Simulation summary

- δ-ZnCl₂(100) surface, reaction Zn* + 2 Cl* + pyridine(g) → Zn vacancy + ZnCl2(py)(g) (py = pyridine) at a top Zn atom (originally bonded to 4 Cl), lateral cell area of 1.82 nm²: HSE06-D3(BJ)//r²SCAN+rVV10 (remark: not checked against measurements) overall reaction energy per atom removed 1.47 eV